Simulation summary

| compound | symmetry | system | functional | avg. transverse strain εT [%] |
|---|---|---|---|---|
| GaSnSb | P-3m1 | -3% uniaxial deformation along [1-100] | r²SCAN | 0.772 |